DFT results

formula & space group & case & theory & remark & result & experimental value \\
\hline
Al$_2$Fe$_3$Mn$_4$ (010) surface & P$\bar{1}$ & - & DFT (r2SCAN) & - & surface energy 1.86 J/m2 & - \\
Sr2MgTeO6 & I4/m & - & hybrid DFT (HSE06) & - & calculated band gap 4.70 eV & - \\
TiTa3Nb2 & Cmmm & (110) surface & DFT (r2SCAN) & - & work function 3.84 eV & - \\
AgAlSe$_4$Zn$_2$ & I$\bar{4}$ & - & r²SCAN+rVV10 & - & binding energy of a hydrogen-like donor 25.2 meV; orbital radius of a hydrogen-like donor 31.6 Å; static permittivity that screens a point charge 9.0 & - \\
GaS$_2$Tb$_3$ (010) surface & Immm & - & DFT (r2SCAN) & - & surface energy 0.81 J/m2 & - \\
Ge$_{13}$OSb$_{13}$Te$_{32}$ & P1 & without spin polarization & r²SCAN+rVV10 & - & density 6.07 g/cm³; cohesive energy 2.97 eV/atom; states at Fermi level 0.246 per eV per atom & - \\
ZnInAsSe & R3m & interstitial F & the study of a defect (r²SCAN+rVV10, against HSE06's band edges) & - & defect's formation energy in mid-gap, under the growth that favours it 0.64 eV; interstitial's formation energy in mid-gap, from its element -2.89 eV & - \\
Pd$_3$SiY$_4$ & Pmm2 & - & r²SCAN+rVV10 & - & net magnetic moment 0.00 μB/atom & - \\
NTi$_4$ & Cmmm & - & DFT (r2SCAN) & - & elongation of the equilibrium shape 1.06; flatness of the equilibrium shape 1.004; share of the equilibrium shape on its main form of face 27 %; mean surface energy of the equilibrium shape 2.23 J/m²; formation energy of a 5 nm particle -0.586 eV per atom; sphericity of the equilibrium shape 0.95 & - \\
HfN$_3$Y$_2$ & P$\bar{3}$m1 & - & DFT (r2SCAN) & - & bulk modulus 205 GPa & - \\
Lu3Pd & Pnma & - & DFT (r2SCAN) & - & formation energy -0.48 eV/atom & - \\
In$_5$Se$_7$Tl & P2$_1$/m & neutral $\mathrm{V_{In}}$ center, In-rich limit & r²SCAN+rVV10 & - & formation energy 2.15 eV & - \\
monoclinic gallium(III) selenide & - & - & hybrid DFT (HSE06) & - & calculated band gap 2.12 eV & band gap = 1.98 eV (β, 300 K, electrical) \\
Ag3GeTe4 & I-42m & (110) surface & r²SCAN+rVV10 & - & surface energy 0.43 J/m2 & - \\
GeO$_8$Ti$_3$ & P2/m & - & PBE0 & - & calculated band gap 4.02 eV & - \\
BiIn$_3$S$_4$ & Cc & $\mathrm{N_{i}}$ center & the study of a defect (r²SCAN+rVV10, against HSE06's band edges) & - & defect's formation energy in mid-gap, under the growth that favours it 2.72 eV; interstitial's formation energy in mid-gap, from its element 1.69 eV & - \\
HfNTiZn & Cmcm & neutral $\mathrm{V_{Zn}}$ center, Zn-rich limit & DFT (r2SCAN) & - & formation energy 2.13 eV & - \\
ordered ZnSe$_{0.75}$S$_{0.25}$ & P$\bar{4}$3m & - & DFT (r2SCAN) & - & formation energy -0.88 eV/atom & - \\
AsRhSe & P2$_1$3 & - & r²SCANh & - & calculated least direct gap 2.01 eV; calculated band gap with spin-orbit coupling 1.56 eV; density 8.11 g/cm³; energy above competing phases 10 meV/atom & AsRhSe (pyrite type, Pa-3): density = 8.16 g/cm³ (298 K, X-ray density) \\
NiRh$_2$Tb$_2$ (010) surface & Cmce & without spin polarization & DFT (r2SCAN) & - & work function 3.13 eV & - \\
Co$_3$GaS$_2$Sn & R$\bar{3}$m & - & r²SCAN+rVV10 & - & shear modulus 78 GPa; Young's modulus 195 GPa & - \\
SrLu2O4 & Pnma & - & DFT (r2SCAN) & - & volume 14.0 Å³/atom & - \\
Y2Co3Ru3B4 & P6/mmm & - & DFT (r2SCAN) & - & bulk modulus 225 GPa & - \\
CoIn$_2$ & Fddd & - & DFT (r2SCAN) & - & density 8.64 g/cm³; energy above competing phases 55 meV/atom; cohesive energy 3.13 eV/atom; states at Fermi level 0.50 per eV per atom & density = 8.68 g/cm³ (CuMg2 type) \\
Ca$_3$O$_6$Ta & R$\bar{3}$ & - & hybrid DFT (HSE06) & the magnetic order is undecided & largest atomic moment 0.18 μB; magnetisation 0.08 T & - \\
MgN$_4$P$_2$ & I$\bar{4}$ & - & r²SCAN+rVV10 & - & shear modulus 94 GPa; Young's modulus 235 GPa & - \\
ScHf3N & Pmn21 & - & DFT (r2SCAN) & - & density 10.57 g/cm³; energy above competing phases 73 meV/atom; cohesive energy 6.39 eV/atom; states at Fermi level 0.68 per eV per atom & - \\
Ca$_4$CuPd$_3$ & Pmm2 & $\mathrm{S_{i}}$ center & DFT (r2SCAN) & with one Cu atom pushed out of its site & volume that one added S atom takes up 7.5 Å³ & - \\
ordered Hf$_{0.8}$Zr$_{0.2}$N & I4/m & single niobium impurity atom & DFT (PBEsol) & - & heat of solution of Nb on Zr's site -1.28 eV; heat of solution of Nb on Zr's site at saturation 0.11 eV; change of volume by one atom of Nb on Zr's site -2.4 Å³ & - \\
Fe$_2$O$_5$Sr$_3$ & Immm & - & r²SCAN+U & - & shear modulus 61 GPa; Young's modulus 154 GPa & - \\
Ta$_8$Zn (210) surface & I4/mmm & - & r²SCAN+rVV10 & - & work function 4.10 eV & - \\
OsRu & P$\bar{6}$m2 & - & DFT (r2SCAN) & - & volume 13.8 Å³/atom & - \\